Computed values

With DFT-r2SCAN, we obtain for MnFe3Pd3Ni (space group No. 25) (+2.4% biaxial strain in the (001) plane) a unit-cell parameter a of 2.789 Å, a lattice parameter b of 3.726 Å, a cell parameter along the c axis of 10.66 Å, a ρ of 9.003 g/cm3, an average nearest-neighbor distance of 2.607 Å and a shortest Ni–neighbor distance in the first coordination shell of 2.553 Å.